Computed values

crystal & symmetry & case & method & remark & result \\
\hline
CrPdNi4 & F-43m & - & DFT (r2SCAN) & not the ground state & calculated density 9.009 g/cc; mean nearest-neighbor separation 2.468 Å; unit-cell parameter a 6.618 Å; average Cr-site bond length (16 nearest neighbors) 2.775 Å \\
InAl2GaBAs5 & Cm & +2% (001) biaxial strain & DFT (PBEsol) & - & theoretical electronic band gap 0.48 eV \\
BaCaAu2AsP & C2/m & - & PET-OMAD-S (machine-learned potential) & - & formation energy from the elements -0.91 eV atom⁻¹ \\
BaNiO3 & P63mc & +3% uniaxial deformation along [11-20] & PET-OMat-S (machine-learned potential) & - & strain energy 4.807 meV/atom; tension-positive uniaxial stress 3.639 GPa \\